Calculated properties

amorphous In-Ga oxide (In:Ga = 3:1), In atom (bonded to 5 O; 3.28 Å from the defect) at an O vacancy holding one H (charge +1; as H on metal; the missing O was bonded to 4 In; nearest metals In at 2.0 Å, In at 2.2 Å, In at 2.4 Å, In at 2.6 Å and In at 3.3 Å) by LAK on r²SCAN geometries (remark: such values missed their lab check, which had only other elements; a learned potential made the glass) => quadrupole coupling C_Q of ¹¹⁵In -289 MHz
orthorhombic Ta3N5, Mn incorporated on the Ta sublattice (Mn_Ta), Wyckoff position 8f, coordinated by 6 N at 2.09 Å on average, μ_Mn − μ_Mn(element) = -0.44 eV and μ_Ta − μ_Ta(element) = -1.68 eV by r²SCAN with HSE06 band edges (remark: a lower state may be missing; not checked against measurements) => formation energy with Fermi level at valence band top (charge 0) 3.32 eV, formation energy with Fermi level at valence band top (charge -1) 3.60 eV, formation energy with Fermi level at valence band top (charge -2) 5.38 eV, formation energy with Fermi level in mid gap 2.46 eV
OH-terminated m-HfO2(-111) (terminal OH: 2.3 nm⁻², bridging OH: 2.3 nm⁻²), surface O atom (bonded to Hf, and to W of the adsorbate; 0.2 Å above the adsorbate-free surface's top heavy atom) beside reacted WCl6 (split into Cl5W (on Hf and O) and Cl (on Hf)), areal coverage of 0.76 per square nanometer by r²SCAN ΔSCF on r²SCAN+rVV10 geometries (remark: its lab check passed, but had no case like this; other products may be lower; less sure, as electrons probably drifted into a level that the hole pulls down) => core-level O 1s binding energy (from the vacuum level of the adsorbate-free surface, calibrated to one measured line) 536.59 eV, core-level O 1s binding-energy shift (relative to the substrate's own line) 1.39 eV, final-state (screening) part of the O 1s shift (relative to the substrate's own line) -0.43 eV
reaction Ir(EtCp)(cod)* → Ir(cod)* + (EtCp)* on Ir(100), cod: 1,5-cyclooctadiene by r²SCAN+rVV10//rev-vdW-DF2 (remark: the same calculation in rev-vdW-DF2 missed its lab check; DFT didn't follow the whole path) => activation barrier from the adsorbed reactant 0.09 eV, energy of the transition state relative to the gas-phase reactant -2.14 eV
AlOs (Pm-3m), Pt diffusing by the vacancy mechanism, on the Os sublattice, in a pair with one Os vacancy by PBEsol on r²SCAN geometries (remark: not checked against measurements) => solute-vacancy binding energy (positive if they attract) 0.18 eV
dissociation of adsorbed SiH2Cl2 into adsorbed SiHCl2 and H on the F-covered, Si-terminated TaSi2(10-12) surface (15.7 F nm⁻²), supercell area of 1.53 nm² by harmonic transition-state theory on RPBE//rev-vdW-DF2 (remark: the surface itself rearranges; the layer rearranges into a lower form than its reference; it may split as it lands; the layer has a lower arrangement that the search missed; counts from the reactant's rearranged layer; the search may have missed a lower arrangement of the layer; may include a further rebuilding of the surface; the reactant is unbound in this method, so this means little) => log10 of the forward rate constant in s⁻¹ (200 °C) -13.4, log10 of the forward rate constant in s⁻¹ (300 °C) -9.0, log10 of the forward rate constant in s⁻¹ (400 °C) -5.9
thermal ALD of ZrAl3 on Al-terminated D023-ZrAl3(110) from Zr(N(CH3)2)4, then AlH3(N(CH3)3), doses: 10 Pa for 2 s then 100 Pa for 10 s, with 5 s purges by a mean-field microkinetic model on optB88-vdW//rev-vdW-DF2 (worse than guessing on published processes) (remark: this model missed its lab check; growth from the precursor alone may be false; the model has no sink for the precursor's carbon, so any that stays limits growth; some by-products' volatility is assumed; saturation is unsure, as dense layers rebuild the surface; unlimited, CVD-like growth from an endless supply of gas, off the film's composition, with solid ZrN favoured; the amount may depend on the film's assumed reach; the precursor alone deposits more if its residues can form a compound; the cycles swing, perhaps falsely, and their mean is taken) => net Al growth per cycle (300 °C) 18000 atoms/nm², net Zr growth per cycle (300 °C) 40 atoms/nm²
Zn2SiO4 in non-crystalline form, reaction Zn-O + HF → Zn-F + H-O of one molecule with one Zn-O bond, one 2.01 Å bond, chosen for its low-lying saddle point, between the attacked Zn (bonded to 4 O) and the leaving O (bonded to 1 Si and 3 Zn, at 106°, 112° and 113° to the bond) by PBE0-D3(BJ) on r²SCAN+rVV10 geometries (remark: a learned potential made the glass; the molecule falls apart with no barrier) => calculated gap of the cell at Γ (in the product) 5.07 eV